DFT results

formula, space group, case, method, remark, result
Ca3Pb2Ga2SiO12, I41/acd, (110) surface, DFT (r2SCAN), perhaps lowered by a distortion, surface energy 1.8 J/m2
PbGeS₂, Pmc2₁, -, "r2SCAN+rVV10 with the gap of HSE06, with independent particles", -, film's extinction coefficient k at 193 nm 2.52; film's refractive index n at 193 nm 1.63
RbLa₂CuS₄ (rubidium lanthanum copper sulfide), Cmcm, -, DFT (r2SCAN), -, volume 27 Å³/atom
Fe-Co-Al compound FeCo₄Al₃, Im3̄m, -, DFT (r2SCAN), -, bulk modulus 202 GPa
Ca₄Bi₂O (calcium bismuth oxide), I4/mmm, "bands: hse06, direction: fastest, kelvin: 300, field: 300, length: 50, screening: 0.145", "ensemble Monte Carlo (on r2SCAN's valleys corrected by HSE06, with an input set by hand)", "with an input chosen by hand, with imaginary phonons left out", maximum drift velocity of electrons 1.27 10⁷ cm/s; field at which electrons reach 90% of their maximum velocity 95 kV/cm; field at the electrons' peak velocity 120 kV/cm; fall of the electrons' velocity between the field of its maximum and twice that field 36 %; drift velocity of electrons at 300 kV/cm 0.74 10⁷ cm/s; mean energy of electrons at 300 kV/cm 0.618 eV
Mo9Se11, P63/m, -, DFT (r2SCAN), -, formation energy -0.6 eV/atom
Sr₂PtAs₂ (strontium platinum arsenide), C2/m, -, DFT (r2SCAN), -, shear modulus 31 GPa; Young's modulus 80 GPa
SrHfP₂ (strontium hafnium phosphide), R3̄m, -, hybrid DFT (HSE06), -, volume 23 Å³/atom
Cd3Te2S, Cc, -, DFT (r2SCAN), -, bulk modulus 46 GPa
Rb₂SnTe₅ (rubidium tin telluride), I4/mcm, -, r2SCAN+rVV10, -, bulk modulus 20 GPa
Gd₃GaS₆ (gadolinium gallium sulfide), Cmc2₁, -, "r2SCAN, for one domain at 0 K", -, size of the longitudinal piezoelectric coefficient d along c 1.4 pC/N
Mn₃Si (manganese silicide), I4̄, -, DFT (r2SCAN), -, bulk modulus 82 GPa